DFT results

formula  space group  functional  result
Zr2Sb2S7  Imm2  r2SCAN+rVV10  4d orbital population per Zr atom (occupied states) 2.7; 5s orbital population per Sb atom (occupied states) 1.8; centroid of the occupied Sb 5s PDOS (E_VBM = 0) -8.23 eV; 5p orbital population per Sb atom (occupied states) 2.4; 3p orbital population per S atom (occupied states) 4.6; centroid of the occupied S 3p PDOS (E_VBM = 0) -2.44 eV
Ba3CeSe7  Imm2  r2SCAN+rVV10  5p orbital population per Ba atom (occupied states) 6.0; centroid of the occupied Ba 5p PDOS (E_VBM = 0) -12.20 eV; 5d orbital population per Ce atom (occupied states) 2.2; 4f orbital population per Ce atom (occupied states) 1.1; centroid of the occupied Ce 4f PDOS (E_VBM = 0) -0.63 eV; 4p orbital population per Se atom (occupied states) 4.8
SrAgAuIn  R3m  r2SCAN  4d orbital population per Ag atom (occupied states) 9.8; occupied Ag 4d band center relative to the Fermi level -5.14 eV; 5d orbital population per Au atom (occupied states) 9.7; occupied Au 5d band center relative to the Fermi level -4.73 eV; 5s orbital population per In atom (occupied states) 1.5; occupied In 5s band center relative to the Fermi level -5.84 eV
Cu2ZnSnSeS3  P1  r2SCAN  3d orbital population per Cu atom (occupied states) 9.8; centroid of the occupied Cu 3d PDOS (E_VBM = 0) -1.88 eV; 3d orbital population per Zn atom (occupied states) 10; centroid of the occupied Zn 3d PDOS (E_VBM = 0) -7.38 eV; 5s orbital population per Sn atom (occupied states) 1.3; centroid of the occupied Sn 5s PDOS (E_VBM = 0) -9.01 eV
Ba3BiRuIrO9  Cc  r2SCAN  5p orbital population per Ba atom (occupied states) 5.9; centroid of the occupied Ba 5p PDOS (E_VBM = 0) -12.21 eV; 6s orbital population per Bi atom (occupied states) 1.7; centroid of the occupied Bi 6s PDOS (E_VBM = 0) -8.58 eV; 6p orbital population per Bi atom (occupied states) 1.2; centroid of the occupied Bi 6p PDOS (E_VBM = 0) -5.35 eV
YCBr  C2/m  r2SCAN+rVV10  4d orbital population per Y atom (occupied states) 1.9; 2p orbital population per C atom (occupied states) 3.1; 4p orbital population per Br atom (occupied states) 5.3; occupied Br 4p band center relative to the Fermi level -4.49 eV
ZrNi4Zn3  Pmma  r2SCAN  4d orbital population per Zr atom (occupied states) 3.5; occupied Zr 4d band center relative to the Fermi level -2.84 eV; 3d orbital population per Ni atom (occupied states) 9.0; occupied Ni 3d band center relative to the Fermi level -1.98 eV; 3d orbital population per Zn atom (occupied states) 10; occupied Zn 3d band center relative to the Fermi level -7.44 eV
Nd3IrO7  Pm  r2SCAN  5d orbital population per Nd atom (occupied states) 1.2; centroid of the occupied Nd 5d PDOS (E_VBM = 0) -3.36 eV; 5d orbital population per Ir atom (occupied states) 6.3; centroid of the occupied Ir 5d PDOS (E_VBM = 0) -4.37 eV; 2p orbital population per O atom (occupied states) 4.9; centroid of the occupied O 2p PDOS (E_VBM = 0) -3.11 eV
C14H14N2NiO5S2  P-1  r2SCAN+rVV10  2p orbital population per N atom (occupied states) 3.6; centroid of the occupied N 2p PDOS (E_VBM = 0) -5.08 eV; 1s orbital population per H atom (occupied states) 0.6; centroid of the occupied H 1s PDOS (E_VBM = 0) -6.51 eV; 3d orbital population per Ni atom (occupied states) 8.3; centroid of the occupied Ni 3d PDOS (E_VBM = 0) -1.44 eV
CaNiCrO(PO4)2  Pnma  r2SCAN+U  2p orbital population per O atom (occupied states) 5.0; centroid of the occupied O 2p PDOS (E_VBM = 0) -3.58 eV
Gd2MoO3(SeO3)3  P-1  r2SCAN  4p orbital population per Se atom (occupied states) 2.1; centroid of the occupied Se 4p PDOS (E_VBM = 0) -4.77 eV; 2p orbital population per O atom (occupied states) 4.8; centroid of the occupied O 2p PDOS (E_VBM = 0) -2.66 eV
LiPbRu2O8  C2/m  r2SCAN  6s orbital population per Pb atom (occupied states) 1.8; occupied Pb 6s band center relative to the Fermi level -6.65 eV; 6p orbital population per Pb atom (occupied states) 0.8; occupied Pb 6p band center relative to the Fermi level -4.97 eV; 4d orbital population per Ru atom (occupied states) 5.3; occupied Ru 4d band center relative to the Fermi level -6.32 eV
Pd5PtBi2  Pbam  r2SCAN  6p orbital population per Bi atom (occupied states) 3.0; occupied Bi 6p band center relative to the Fermi level -4.86 eV
Y3Pt4In4  Immm  r2SCAN  5p orbital population per In atom (occupied states) 2.1; occupied In 5p band center relative to the Fermi level -3.26 eV
hexagonal diamond Si  P63/mmc  r2SCAN  3p orbital population per Si atom (occupied states) 2.8; centroid of the occupied Si 3p PDOS (E_VBM = 0) -3.92 eV
Ba2Pt8Ge  Amm2  r2SCAN  4p orbital population per Ge atom (occupied states) 2.9; occupied Ge 4p band center relative to the Fermi level -3.91 eV